1. initially bare rutile SnO2(110), after adsorbing 2.3 HF per nm², 1.29 nm² cell: r2SCAN+rVV10 (remark: from a provisional projection; sensitive to the slab's thickness) initial-state average ICOHP of the back bonds to Sn left unbroken, for surface O that gains 1 added H neighbours -6.07 eV, final-state average ICOHP of the unbroken back bonds to Sn of surface O atoms having 1 added H neighbours -4.21 eV